rock-salt CdTe [#225] by GGA-PBE (remark: doubtful) → density of electronic states g(E) within roughly 0.4 eV on either side of the Fermi level 0.368 states/eV per atom
PdNiSeTe [#156] by GGA-PBEsol → density of electronic states g(E) within roughly 0.4 eV on either side of the Fermi level 0.609 states/eV per atom
Cu-Rh-Ni-Al compound Cu2RhNiAl4 [#25] by DFT-LDA → density of electronic states g(E) within roughly 0.4 eV on either side of the Fermi level 0.316 states/eV per atom
PdPtCd4Zn2 [Pmm2], 1 + 1 superlattice by r2SCAN meta-GGA → density of electronic states g(E) within roughly 0.4 eV on either side of the Fermi level 0.312 states/eV per atom
Mn-Co compound MnCo3 [#221] by GGA-PBEsol (remark: doubtful) → density of electronic states g(E) within roughly 0.4 eV on either side of the Fermi level 1.784 states/eV per atom
fcc Ir by GGA-PBE (remark: doubtful) → density of electronic states g(E) within roughly 0.4 eV on either side of the Fermi level 1.002 states/eV per atom
vanadium nickel silicide V6NiSi [#115], 2:2 superlattice by GGA-PBE → density of electronic states g(E) within roughly 0.4 eV on either side of the Fermi level 1.190 states/eV per atom
CoNiAsP [#156], 3:3 superlattice by GGA-PBE → density of electronic states g(E) within roughly 0.4 eV on either side of the Fermi level 0.621 states/eV per atom
yttrium germanide YGe2 [#191] by optB88-vdW → density of electronic states g(E) within roughly 0.4 eV on either side of the Fermi level 0.463 states/eV per atom
dhcp Pd by GGA-PBEsol (remark: doubtful) → density of electronic states g(E) within roughly 0.4 eV on either side of the Fermi level 1.720 states/eV per atom
La2Bi [I4/mmm] by GGA-PBEsol → density of electronic states g(E) within roughly 0.4 eV on either side of the Fermi level 1.167 states/eV per atom
Cu-Co-Ni-Sn compound Cu4CoNiSn2 [#12], 2:2 superlattice by GGA-PBEsol → density of electronic states g(E) within roughly 0.4 eV on either side of the Fermi level 0.604 states/eV per atom, spin polarisation of the electronic states near the Fermi level -7.55 %
HfGeSi [#22] by DFT-LDA → density of electronic states g(E) within roughly 0.4 eV on either side of the Fermi level 0.328 states/eV per atom
ruthenium zinc tin germanide Ru4Zn2SnGe [#123], 2:2 superlattice by r2SCAN meta-GGA → density of electronic states g(E) within roughly 0.4 eV on either side of the Fermi level 0.891 states/eV per atom
Pt-Ag-Cu compound PtAgCu2 [#123] by r2SCAN meta-GGA → density of electronic states g(E) within roughly 0.4 eV on either side of the Fermi level 0.289 states/eV per atom
Ca-La-Bi compound CaLaBi [#35], 2:2 superlattice by GGA-PBEsol → density of electronic states g(E) within roughly 0.4 eV on either side of the Fermi level 0.810 states/eV per atom
HfZrTaNbSe8 [Pm], 2 + 2 superlattice by DFT-LDA → density of electronic states g(E) within roughly 0.4 eV on either side of the Fermi level 0.448 states/eV per atom
ruthenium silicide RuSi2 [#225] by GGA-PBEsol → density of electronic states g(E) within roughly 0.4 eV on either side of the Fermi level 0.634 states/eV per atom
ZrTiSi2 [P21/m], 2 + 2 superlattice by GGA-PBEsol (remark: doubtful: the average over energy may be far from the value at the Fermi level itself, and can even change the other way) → density of electronic states g(E) within roughly 0.4 eV on either side of the Fermi level 0.371 states/eV per atom
ordered PdSn0.5Ge0.5 [#31] by LAK → density of electronic states g(E) within roughly 0.4 eV on either side of the Fermi level 0.250 states/eV per atom
Nb2MoWS2Se6 [#6], 2:2 superlattice by rVV10 → density of electronic states g(E) within roughly 0.4 eV on either side of the Fermi level 0.466 states/eV per atom
SnSiGe [#51], 1:1 superlattice by GGA-PBE → density of electronic states g(E) within roughly 0.4 eV on either side of the Fermi level 0.120 states/eV per atom
ordered Ta0.5Nb0.5N [#51] by GGA-PBE → density of electronic states g(E) within roughly 0.4 eV on either side of the Fermi level 0.186 states/eV per atom
Ni4GaGeAl2 [#123], 1:1 superlattice by WC → density of electronic states g(E) within roughly 0.4 eV on either side of the Fermi level 0.394 states/eV per atom
Ti4AlGaC2 [P-6m2], 1 + 1 superlattice by GGA-PBE → density of electronic states g(E) within roughly 0.4 eV on either side of the Fermi level 0.383 states/eV per atom
L12 Ni3Ge by DFT-LDA (remark: doubtful) → density of electronic states g(E) within roughly 0.4 eV on either side of the Fermi level 0.584 states/eV per atom